Computed values

gas-phase abstraction reaction of O atoms with Hf(CH3O)4 to give Hf(CH3O)3(HCHO) and OH / ωB97X-D3(BJ) / Hirshfeld charge on the Hf in the first product 0.89 e / O-H distance (new bond in the second product) 0.98 Å / O-H Mayer bond order (new bond in the second product) 0.99 / Hirshfeld charge on the O in the second product -0.17 e